With PBE, we obtain for a sheet of BiSbI6 an enthalpy of formation of -0.6 eV atom⁻¹.